Simulation summary

| Formula | System | Method | Remark | Relative energy ΔE referenced to 0.5 perovskite SrTiO3 and 0.5 perovskite LaScO3 [meV per formula unit] |
|---|---|---|---|---|
| (111) SrTiO3/LaScO3 perovskite SL | alternating layers 1 and 1 cation planes thick, mechanically free | r2SCAN+rVV10 | not checked against measurements | 14.3 |